Simulation summary

An O atom (bonded to 2 In, 1 Ga and 1 Zn; 2.96 Å from the defect) at interstitial H (charge -1; as H on metal; nearest metals In at 1.9 Å, In at 2.3 Å, Ga at 3.2 Å, In at 3.2 Å and In at 3.3 Å) in low-density amorphous InGaZnO$_4$ (5.53 g/cm³) was studied in r2SCAN (remark: such values missed their lab check; a learned potential made the glass; usually not the lowest form at this charge), where its ¹⁷O quadrupole coupling C_Q (eQV_zz/h) equals -2.11 MHz and its electric field gradient asymmetry parameter equals 0.73.